First-principles data

VTaO4 (No. 12) by HSE12s -> calculated max. energy gap near E_F 3.895 eV, calculated energy gap between occupied and unoccupied states 3.895 eV, maximum spin magnetic moment on a single atom 1.610 Bohr magnetons
LaGeI (No. 164), neutral native germanium interstitial, supercell size: 24 atoms, reference: pure elements by LDA (remark: doubtful: it includes the strain energy of another functional's geometry) -> E_f 2.09 eV
SrRuFeO6 (No. 149) by PET-OMat-S (machine-learned potential) (remark: without LO-TO splitting) -> highest phonon wavenumber at q = 0 (without LO–TO splitting) 663 cm^-1
La7BiSb2N2 (No. 139) by r2SCAN+SOC (remark: doubtful: it includes the strain energy of another functional's geometry) -> enthalpy of formation -1.24 eV per atom
RbMgSb (No. 129), (100) surface, slab thickness = 17.0 Å by GGA-PBEsol -> ionization potential 3.49 eV
RbBrCl2 (No. 194), neutral vacant bromine site, supercell size: 32 atoms, reference: pure elements by GGA-PBEsol -> E_f 1.74 eV
Rh5Al (No. 65) by r2SCAN+SOC -> calculated E_gap 0.00 eV
Sc4B7C (No. 65), pair in the close arrangement by SCAN (remark: doubtful: it includes the strain energy of another functional's geometry) -> defect–defect interaction energy (negative if attractive) 0.578 eV
chalcopyrite silver selenogallate (No. 122), zirconium-on-silver substitution, 1 of 8 replaced by r²SCAN (remark: doubtful: the moment doesn't fit the electron count, so bands are partly filled on this k-mesh) -> net spin magnetisation per cell 1.897 Bohr magnetons, maximum spin magnetic moment on a single atom 0.967 Bohr magnetons
SrPS3 (No. 14), antimony-on-sulfur substitution (site 1 of 3), 1 of 24 replaced by HSE -> calculated max. energy gap near E_F 1.661 eV, calculated energy gap between occupied and unoccupied states 1.273 eV, net spin magnetisation per cell 1 Bohr magnetons
AuO (No. 14), nitrogen-on-oxygen substitution, 1 of 16 replaced by r²SCAN -> net spin magnetisation per cell 1 Bohr magnetons, maximum spin magnetic moment on a single atom 0.619 Bohr magnetons
ordered W0.0625Mo0.9375 (No. 65) by r2SCAN+SOC -> mean density of states in a window of roughly ±0.4 eV centred on E_F 0.593 states/eV per atom